First-principles data

compound; case; functional; remark; result
bare C54-TiSi2(001); Ti atom (bonded to 4 Br, and to 2 Si and 2 Ti of the surface) of intact adsorbed TiBr4, coverage 0.64 per nm²; PBEsol ΔSCF on r2SCAN+rVV10 geometries; "its lab check passed, but had no case like this; the thin slab distorts; the surface is metastable, as it has a lower form; partly dissociated, with a bond stretched by over 18%; its calibration, in a metal, may not carry over; less sure for a transition metal in a compound"; binding energy of the Ti 2p3/2 photoemission line (zero at the Fermi level, calibrated using one measured line) 454.31 eV
hydroxylated anatase TiO2 (001) facet with 4.7 singly coordinated OH groups per nm²; "surface Ti atom (bonded to 6 O; 1.5 Å below the adsorbate-free surface's top heavy atom; one of 2 alike) beside intact adsorbed HfBr4, surface coverage 0.78 nm⁻²"; r2SCAN ΔSCF on r2SCAN+rVV10 geometries; "its lab check passed, but had no case like this; the real surface's full reconstruction is left out; its calibration, in a metal, may not carry over; less sure, as electrons probably drifted into a level that the hole pulls down; less sure for a transition metal in a compound"; EB(Ti 2p3/2) (adsorbate-free surface E_vac = 0, calibrated to one experimental line) 463.13 eV